Crystal & Symmetry & Case & Theory & Remark & Result \\
\hline
Si3Ti3V2 & P63/mcm, #193 & Mn_{V} center, 1 out of 8 & DFT-PBE & - & near-Fermi-level density of states (DOS, window half-width ≈ 0.4 eV) 0.679 states/eV per atom \\
Mo4Si8Ti3Zr & C2, #5 & - & DFT-r2SCAN & - & near-Fermi-level density of states (DOS, window half-width ≈ 0.4 eV) 0.536 states/eV per atom \\
rocksalt NTi & - & Hf_{Ti} center, 1 out of 16 & rSCAN & - & near-Fermi-level density of states (DOS, window half-width ≈ 0.4 eV) 0.396 states/eV per atom \\
N4TiZr3 & Pmmm, #47 & neutral v_{Ti} center, simulation box of 32 atoms & DFT (LDA) & - & near-Fermi-level density of states (DOS, window half-width ≈ 0.4 eV) 0.361 states/eV per atom \\
CHgRu3 & R-3m, #166 & - & AM05 & doubtful & near-Fermi-level density of states (DOS, window half-width ≈ 0.4 eV) 1.160 states/eV per atom \\
Se3Te5 & I4/mmm, #139 & - & rev-vdW-DF2 & - & near-Fermi-level density of states (DOS, window half-width ≈ 0.4 eV) 0.621 states/eV per atom; maximum zone-centre vibrational frequency of the computational cell 152.0 1/cm \\
PtTe & R-3m & Bi substituting for Te, 1 in 14 & DFT (LDA) & - & near-Fermi-level density of states (DOS, window half-width ≈ 0.4 eV) 0.454 states/eV per atom \\
Ge5Si4Sn & Cm, #8 & neutral v_{Ge} center (site 3 of 5), simulation box of 30 atoms & vdW-DF2 & - & near-Fermi-level density of states (DOS, window half-width ≈ 0.4 eV) 0.202 states/eV per atom \\
LiAg2 & P-3m1 & Ni substituting for Ag, 1 in 18 & DFT-PBE & doubtful & near-Fermi-level density of states (DOS, window half-width ≈ 0.4 eV) 0.350 states/eV per atom \\
AlIn2NSb2 & P3m1, #156 & neutral v_{In} center (4-fold site), simulation box of 24 atoms & DFT-PBE & - & near-Fermi-level density of states (DOS, window half-width ≈ 0.4 eV) 0.297 states/eV per atom \\
MoS2Se2Ti & P3m1, #156 & neutral Mo_{i} center, simulation box of 24 atoms & DFT (LDA) & - & near-Fermi-level density of states (DOS, window half-width ≈ 0.4 eV) 0.377 states/eV per atom \\
hexagonal NTa2 & P-31m, #162 & neutral v_{N} center (site 1 of 2), simulation box of 27 atoms & DFT (LDA) & - & near-Fermi-level density of states (DOS, window half-width ≈ 0.4 eV) 0.464 states/eV per atom \\
C49 TiSi2 & Cmcm & - & PBEsol+SOC & - & near-Fermi-level density of states (DOS, window half-width ≈ 0.4 eV) 0.293 states/eV per atom \\
α-P2W & - & neutral v_{W} center, simulation box of 36 atoms & DFT-PBEsol & - & near-Fermi-level density of states (DOS, window half-width ≈ 0.4 eV) 0.293 states/eV per atom \\
CoNb4Si & P4/mcc, #124 & - & DFT-r2SCAN & - & near-Fermi-level density of states (DOS, window half-width ≈ 0.4 eV) 0.837 states/eV per atom \\
Be2CaGe2 & P4/nmm, #129 & - & RPBE & - & near-Fermi-level density of states (DOS, window half-width ≈ 0.4 eV) 0.156 states/eV per atom \\
C1b MnPtSb & - & neutral Pt_{Sb} center, simulation box of 24 atoms & WC & - & near-Fermi-level density of states (DOS, window half-width ≈ 0.4 eV) 0.401 states/eV per atom; spin polarization around the Fermi energy 11.78 %; total magnetic moment per cell 32.53 Bohr magnetons; largest local magnetic moment (spin contribution) 3.965 Bohr magnetons \\
MoVS2Se2 & P-6m2 & neutral S-on-Mo antisite, 24-atom cell & rev-vdW-DF2 & - & near-Fermi-level density of states (DOS, window half-width ≈ 0.4 eV) 0.447 states/eV per atom; spin polarization around the Fermi energy -4.08 %; total magnetic moment per cell 3.251 Bohr magnetons; largest local magnetic moment (spin contribution) 0.767 Bohr magnetons \\
Cr3Si2V3 & R32, #155 & - & DFT (LDA) & - & near-Fermi-level density of states (DOS, window half-width ≈ 0.4 eV) 0.622 states/eV per atom \\
MoP3TaW & P3m1, #156 & neutral v_{W} center, simulation box of 24 atoms & optB88-vdW & - & near-Fermi-level density of states (DOS, window half-width ≈ 0.4 eV) 0.399 states/eV per atom \\
C2Hf4N & F222, #22 & - & DFT (LDA) & - & near-Fermi-level density of states (DOS, window half-width ≈ 0.4 eV) 0.400 states/eV per atom \\
C8MoSi7 & R3m, #160 & - & vdW-DF-cx & doubtful: the average over energy may be far from the value at the Fermi level itself, and can even change the other way & near-Fermi-level density of states (DOS, window half-width ≈ 0.4 eV) 0.123 states/eV per atom \\
hcp Y & P63/mmc & neutral C interstitial, 36-atom cell & DFT (LDA) & - & near-Fermi-level density of states (DOS, window half-width ≈ 0.4 eV) 1.594 states/eV per atom \\
LiSnSr & P63/mmc, #194 & In_{Sn} center, 25% In-doped & vdW-DF2 & - & near-Fermi-level density of states (DOS, window half-width ≈ 0.4 eV) 0.391 states/eV per atom \\